Calculations on randomly distributed C interstitials in CoAl (space group Pm-3m, no. 221) (6.1 defects per 100 lattice sites, initialized ferromagnetically) with LDA on PBEsol geometries (remark: not fully relaxed) yield a density of states at the Fermi level of 0.66 states/(eV atom).